According to DFT-PBEsol, a 5-atom Bi cluster on bare rutile TiO2(110) (lowest form found, unreacted with the surface) (remark: the same calculation in r2SCAN+rVV10 missed its lab check; depends on the slab's thickness) has an energy released per atom when isolated adatoms aggregate into the cluster (positive if exothermic) of 1.56 eV, a single-atom removal energy, referenced to an isolated adatom on the surface of 1.81 eV, a per-atom atomisation energy of the adsorbed cluster into gas-phase atoms, leaving the clean slab of 2.59 eV and an energy required to break up into separate 3- and 2-atom clusters on the surface of 1.96 eV.
According to RPBE, a 3-atom Al cluster on TiN(111) capped by 1 ML F occupying the N sites of the following layer (minimum-energy configuration found, non-reacted with the surface) (remark: the same calculation in r2SCAN+rVV10 missed its lab check; the intact adatom is only metastable; rests on an intact structure that is metastable against reacting with the surface; an idealized termination) has an energy released per atom when isolated adatoms aggregate into the cluster (positive if exothermic) of 0.30 eV and a single-atom removal energy, referenced to an isolated adatom on the surface of 1.00 eV.
According to r2SCAN+rVV10, Rh_3 on H-terminated Ge(100)-(2×1), one H per dimer atom (most stable structure found, including reactions with the surface) (remark: this method missed its lab check; an atom lies within the surface; includes the cost of raising sunken adatoms to the surface; it reacts with the surface, and a lower structure may well be missing) has an energy released per atom when isolated adatoms aggregate into the cluster (positive if exothermic) of 1.03 eV.
According to r2SCAN+rVV10, W_4 cluster on the clean RuAl(110) surface (minimum-energy configuration found, non-reacted with the surface) (remark: this method missed its lab check; the program warned about an electronic state; the slab's magnetism may be an artefact) has an energy released per atom when isolated adatoms aggregate into the cluster (positive if exothermic) of 0.29 eV, a single-atom removal energy, referenced to an isolated adatom on the surface of 0.58 eV, a per-atom energy with the bulk metal as zero of 1.81 eV, a per-atom atomisation energy of the adsorbed cluster into gas-phase atoms, leaving the clean slab of 6.54 eV and an energy required to break up into separate 2- and 2-atom clusters on the surface of 0.54 eV.
According to DFT-PBEsol, Pt_4 cluster on the clean RuO2(110) surface (minimum-energy configuration found, non-reacted with the surface) (remark: the same calculation in r2SCAN+rVV10 missed its lab check; the slab's magnetism may be an artefact) has an energy released per atom when isolated adatoms aggregate into the cluster (positive if exothermic) of 1.27 eV, a single-atom removal energy, referenced to an isolated adatom on the surface of 2.07 eV, a per-atom energy with the bulk metal as zero of 1.47 eV and an energy required to break up into separate 2- and 2-atom clusters on the surface of 1.77 eV.
At the DFT-PBEsol level, a 6-atom In cluster on monolayer 1T-PtSe2 (lowest form found, unreacted with the surface) (remark: the same calculation in r2SCAN+rVV10 missed its lab check) shows an energy released per atom when isolated adatoms aggregate into the cluster (positive if exothermic) of 0.21 eV, a single-atom removal energy, referenced to an isolated adatom on the surface of 0.37 eV, a per-atom atomisation energy of the adsorbed cluster into gas-phase atoms, leaving the clean slab of 2.11 eV, an energy required to break up into separate 4- and 2-atom clusters on the surface of 0.61 eV and an energy required to break up into separate 3- and 3-atom clusters on the surface of 0.65 eV.
At the DFT-PBEsol level, a 5-atom Ru cluster on α-cristobalite SiO2(101) with 2.4 OSiMe3 and 2.4 OH per nm² (lowest form found, unreacted with the surface) (remark: the same calculation in r2SCAN+rVV10 missed its lab check; may include a change of the surface itself; an atom lies within the surface; rests on an intact structure that is metastable against reacting with the surface) shows an energy released per atom when isolated adatoms aggregate into the cluster (positive if exothermic) of 2.76 eV, a single-atom removal energy, referenced to an isolated adatom on the surface of 4.48 eV, a per-atom energy with the bulk metal as zero of 3.28 eV, a per-atom atomisation energy of the adsorbed cluster into gas-phase atoms, leaving the clean slab of 4.48 eV and an energy required to break up into separate 3- and 2-atom clusters on the surface of 6.43 eV.
According to r2SCAN+rVV10, a 2-atom Zn cluster on bare GaAs(110) (lowest form found, unreacted with the surface) (remark: this method missed its lab check) has an energy released per atom when isolated adatoms aggregate into the cluster (positive if exothermic) of -0.05 eV, a single-atom removal energy, referenced to an isolated adatom on the surface of -0.11 eV, a per-atom energy with the bulk metal as zero of 0.72 eV and a per-atom atomisation energy of the adsorbed cluster into gas-phase atoms, leaving the clean slab of 0.97 eV.